crystal & symmetry & system & method & remark & result \\
\hline
NbSnS2Se2 & P3m1 & +0.8% biaxial strain in the (0001) plane & rev-vdW-DF2 & - & average DOS within approximately ±0.2 eV of the Fermi level 0.436 states/eV per atom; energy relative to the unstrained structure 1.319 meV/atom; average in-plane normal stress (+ tensile, − compressive) 1.176 GPa \\
YBi2O4Cl & P4/mmm & - & HSE06 & - & calculated direct gap E_g,dir 2.698 eV \\
trigonal Al5BN6 & P3m1, trigonal & at 2.5 GPa & r2SCAN+rVV10 & - & m_h* (harmonic average over directions) 0.822 mₑ \\
tetragonal CaGe2O6Sr & P4/mmm, tetragonal & - & PBE+D3(BJ) & without LO-TO splitting & top zone-centre optical mode 732 cm^-1 \\
monoclinic Ge2HfN8Si3 & Cm, monoclinic & +0.8% axial strain in the [001] direction & PET-OMat-S (machine-learned potential) & - & energy relative to the unstrained structure 0.767 meV/atom; longitudinal stress in uniaxial tension (+) or compression (−) 3.000 GPa \\
rhombohedral F2HfO2Pb & R3m, rhombohedral & - & WC & - & atomic volume 13.7 Å^3/atom \\
cubic HgS2 & Pa-3, cubic & - & PBE & - & atomic volume 23.3 Å^3/atom \\
tetragonal AlB2N4Sc & P-42m, tetragonal & - & MACE-MPA-0+D3(BJ) (machine-learned potential) & - & bulk modulus K 239 GPa \\